{"compound": "monoclinic HgZnCd₂Mg₂Te₆", "space_group": "C2, no. 5", "system": "Bi on the Cd site (Bi_{Cd}) (site 1 of 2), 1 in 6", "method": "DFT-r2SCAN", "a-axis lattice constant [Å]": 6.491, "cell length b [Å]": 19.43, "lattice parameter c [Å]": 6.531, "avg. dopant–NN distance (4 neighbors) [Å]": 3.049, "relative change in mean atomic volume [%]": 2.205}
{"compound": "monoclinic Al₇Cu", "space_group": "C2/m, no. 12", "method": "DFT-r2SCAN", "a-axis lattice constant [Å]": 9.650, "cell length b [Å]": 5.587, "lattice parameter c [Å]": 4.798}
{"compound": "PdPb2", "space_group": "I4/mcm", "measured": "a = 6.835, c = 5.821 Å (Fe2B type)", "method": "DFT-PBE", "a-axis lattice constant [Å]": 7.017, "lattice parameter c [Å]": 5.940, "D_calc [g/cc]": 11.83, "mean nearest-neighbor separation [Å]": 3.002, "minimum distance between any two atoms [Å]": 2.970}
{"compound": "AuIn4", "space_group": "Ccce", "method": "DFT-PBEsol", "a-axis lattice constant [Å]": 6.264, "cell length b [Å]": 12.07, "lattice parameter c [Å]": 6.377, "D_calc [g/cc]": 9.037, "mean nearest-neighbor separation [Å]": 2.830, "minimum distance between any two atoms [Å]": 2.830}